DFT results

| crystal | symmetry | system | functional | remark | surface energy [J/m2] |
|---|---|---|---|---|---|
| L10 PtZn | - | (102) surface plane | PBE | - | 1.5 |
| cubic TaMnFeSi | F4̄3m | (331) surface plane, spin-paired calculation | r2SCAN | may be polar | 3.3 |